DFT results

formula & space group & case & method & result \\
\hline
Ti$_2$Lu$_2$O$_7$ & C2/m & under uniaxial strain of +3% in the [001] direction, other dimensions fixed & r2SCAN meta-GGA & theoretical E$_g$^dir 4.120 eV \\
ordered Mg$_2$Si$_{0.5}$Ge$_{0.5}$O$_4$ & F$\bar{4}$3m & - & HSE06+BSE & real part of the complex refractive index at 589 nm with excitonic effects 1.788 \\